Calculated properties

We ran PBEsol on AgMo<sub>3</sub> (P4/mmm) and found that its density is 10.44 g/cm³, its mean distance to the nearest neighbour is 2.709 Å, its lattice constant a is 3.264 Å, its lattice constant c is 5.908 Å and its mean distance from the Ag site to its 8 nearest neighbours is 2.808 Å.
We ran PET-OMat-S (machine-learned potential) on LiBPbO<sub>4</sub> (I-4) (remark: without LO-TO splitting) and found that its top optical phonon is 875 cm⁻¹.